When tetragonal Ta₂Si [I4/mcm, No. 140] (+0.5% (001) biaxial strain) is calculated with PET-OMAD-S (machine-learned potential), the volume per atom is 15.9 Å³/atom.
When trigonal W₂SSe₃ [P3m1, No. 156] is calculated with PBE+D3(BJ), the lowest zone-center optical phonon frequency (negative if imaginary) is 27.55 cm^-1, the direction-averaged optical dielectric constant is 12.80 and the isotropically averaged refractive index n(λ → ∞) is 3.578.